Simulation summary

Q: What does r²SCAN give for ZnNi(CN)4 (zinc tetracyanonickelate(II)) in Cccm, #66?
A: The optical permittivity ε_opt is 2.81, the lowest zone-centre optical mode frequency is 17 cm^-1 and the highest Γ-point phonon frequency including LO–TO splitting is 2262 cm^-1.

Q: What does GGA-PBEsol give for strontium palladium titanium oxide (Sr2PdTiO6) in C2/m, #12?
A: The optical permittivity ε_opt is 8.73, the lowest zone-centre optical mode frequency is 51 cm^-1, the highest Γ-point phonon frequency including LO–TO splitting is 770 cm^-1, the largest principal Born effective charge of Ti is 8.78 e and the highest principal index of refraction is 2.98.

Q: What does r²SCAN give for lithium thallium beryllium chloride (LiTlBeCl6) in P1, #1?
A: The optical permittivity ε_opt is 3.61.

Q: What does r²SCAN give for Tl2HfCl6 (thallium hafnium chloride) in Fm-3m, #225?
A: The optical permittivity ε_opt is 3.76.

Task: estimate the r²SCAN result for Si3B4O12 in I-43d, #220.
Answer: optical permittivity ε_opt 2.17

Task: estimate the r²SCAN result for lithium fluoride (LiF2) in C2/m, #12.
Answer: optical permittivity ε_opt 2.28

Q: What does r²SCAN give for strontium tantalum oxide (SrTa4O11) in P6_322, #182?
A: The optical permittivity ε_opt is 4.78, the lowest zone-centre optical mode frequency is 64 cm^-1, the highest Γ-point phonon frequency including LO–TO splitting is 904 cm^-1 and the mean polar phonon frequency is 153 cm^-1.

Q: What does r²SCAN give for RbY(TeO3)2 in Pnma?
A: The optical permittivity ε_opt is 3.32, the lowest zone-centre optical mode frequency is 33 cm^-1 and the highest Γ-point phonon frequency including LO–TO splitting is 821 cm^-1.

Task: estimate the r²SCAN result for lithium magnesium titanium oxide (Li2MgTiO4) in C2, #5.
Answer: optical permittivity ε_opt 4.31, lowest zone-centre optical mode frequency 15 cm^-1 and highest Γ-point phonon frequency including LO–TO splitting 779 cm^-1

Q: What does r²SCAN give for LiRbSiF6 in F-43m, #216?
A: The optical permittivity ε_opt is 1.90, the wavenumber of the softest optical phonon is 123 cm^-1, the highest Γ-point phonon frequency including LO–TO splitting is 784 cm^-1 and the reciprocal effective permittivity for polarons (1/ε∞ − 1/ε0) is 0.449.

Q: What does r²SCAN give for Sn2BiSe3Br in Cm, #8?
A: The optical permittivity ε_opt is 13.29.

Task: estimate the r²SCAN result for CsYCdSe3 in Cmcm.
Answer: optical permittivity ε_opt 5.09

Task: estimate the r²SCAN result for β-bismuth monoiodide.
Answer: optical permittivity ε_opt 8.71

Q: What does r²SCAN give for LiBeAlF6 in P1?
A: The optical permittivity ε_opt is 1.75, the lowest zone-centre optical mode frequency is 79 cm^-1 and the highest Γ-point phonon frequency including LO–TO splitting is 1045 cm^-1.

Task: estimate the r²SCAN result for sodium lithium tantalum oxide (NaLi6TaO6) in R-3m, #166.
Answer: optical permittivity ε_opt 3.14, lowest zone-centre optical mode frequency -88 cm^-1 and highest Γ-point phonon frequency including LO–TO splitting 764 cm^-1

Task: estimate the r²SCAN result for potassium palladium oxide (K2Pd3O4) in R-3m, #166.
Answer: optical permittivity ε_opt 4.48, wavenumber of the softest optical phonon 36 cm^-1, highest Γ-point phonon frequency including LO–TO splitting 575 cm^-1 and frequency ω for in-phase motion of potassium and its periodic copies 101 cm^-1

Q: What does r²SCAN give for lithium lanthanum selenide (LiLaSe2) in I4_1/amd, #141?
A: The optical permittivity ε_opt is 6.03.

Task: estimate the r²SCAN result for barium strontium iodide (Ba2SrI6) in P-62m, #189.
Answer: optical permittivity ε_opt 4.21

Q: What does r²SCAN give for Cd2Sb3I in C2/c?
A: The optical permittivity ε_opt is 10.96.

Q: What does r²SCAN give for Mg2LiIO6 in R3, #146?
A: The optical permittivity ε_opt is 3.09, the lowest zone-centre optical mode frequency is 190 cm^-1 and the highest Γ-point phonon frequency including LO–TO splitting is 779 cm^-1.

Q: What does r²SCAN give for LaBr3Cl2O4 in P-1, #2?
A: The optical permittivity ε_opt is 4.58.

Task: estimate the r²SCAN result for cesium bismuth bromide (Cs2BiBr5) in Pnma, #62.
Answer: optical permittivity ε_opt 3.80

Task: estimate the GGA-PBEsol result for cesium strontium chloride (Cs3SrCl5) in Cm, #8.
Answer: optical permittivity ε_opt 2.72, lowest zone-centre optical mode frequency 34 cm^-1 and highest Γ-point phonon frequency including LO–TO splitting 204 cm^-1

Q: What does r²SCAN give for Cs2AgBiI6 (cesium silver bismuth iodide) in I4/m, #87?
A: The optical permittivity ε_opt is 5.67.